First-principles data

## V3SiC2 in P63/mmc, #194, dilute-limit S incorporation
DFT-r2SCAN results
E_sol(S_C): 0.80 eV
enthalpy of solution of S substituting for C at the solubility limit: 2.49 eV
change in supercell volume on replacing one carbon atom with sulfur: 13.2 Å^3

## TiTaC2 in R-3m, dilute S solute
DFT-r2SCAN results
E_sol(S_C): -0.07 eV
enthalpy of solution of S substituting for C at the solubility limit: 2.20 eV
change in supercell volume on replacing one carbon atom with sulfur: 9.6 Å^3